First-principles data

compound  case  theory  remark  result
amorphous InGaZnO₄  O atom (bonded to 2 In and 2 Zn at 1.99 to 2.22 Å), pristine structure from quench run 4  LAK on r²SCAN geometries  such values missed their lab check; a learned potential made the glass  electric quadrupole coupling constant C_Q of the O-17 nucleus 1.80 MHz
Zn-Hf codoped zincblende GaN with 4.17% and 4.17% of the cations replaced, respectively  σ = 0, single SQS configuration, Ga₄₄Zn₂Hf₂N₄₈  r²SCAN  the same calculation in HSE06 missed its lab check  theoretical electronic band gap (counting any defect levels) 1.63 eV